Calculated properties

With r²SCAN, we obtain for diffusion of the As interstitial or interstitialcy along the Σ19 (331)[1-10] symmetric tilt grain boundary in diamond-cubic Si (charge 0) (remark: not checked against measurements) a segregation energy with respect to the identical defect in bulk silicon (negative = favourable) of -2.00 eV.